crystal	space group	method	remark	result
Zn6S5Te	P3m1	r²SCAN	-	average volume per atom 21.0 Å3/atom
intermetallic Zr2WIn	P4/mmm	PET-OMat-S (machine-learned potential)	-	isotropic shear modulus μ (Hill approximation) 50.50 GPa; Hill-averaged Young's modulus 132.2 GPa; c11 193.8 GPa; c12 97.58 GPa; c13 87.73 GPa; c33 130.4 GPa
barium calcium telluride (Ba2CaTe3)	P-3m1	PBEsol	without LO-TO splitting	highest Γ-point phonon frequency 186 cm⁻¹
intermetallic MnMo4	R-3m	PBEsol	not the ground state	S-wave velocity of the polycrystalline material 3.319 km/s; Debye characteristic temperature from elastic data 452.0 K